{"compound": "Ru2Co3Ni2", "space_group": "R3m", "method": "DFT-r2SCAN", "remark": "not the ground state", "total magnetic moment per atom [Bohr magnetons per atom]": 1.1}
{"compound": "Hf4NbCrN6", "space_group": "#38", "method": "PBEsol+SOC", "remark": "doubtful: the run may have ended in a false, metastable or unconverged electronic or spin state", "total magnetic moment per atom [Bohr magnetons per atom]": 0.0}
{"compound": "LaCoO3", "space_group": "Imma", "experiment": "LaCoO3 (perovskite, pseudocubic): saturation moment per atom = 0.7 μB (10 K, per Co, at 25 kOe in plane; epitaxial film, tensile-strained on SrTiO3/Si(100), SQUID magnetometry)", "method": "DFT-PBEsol", "total magnetic moment per atom [Bohr magnetons per atom]": 0.2}
{"compound": "Fe2Pt3Ni2", "space_group": "Cm", "system": "-3% biaxial strain in the (010) plane", "method": "rMS-RPBEl", "total magnetic moment per atom [Bohr magnetons per atom]": 1.2}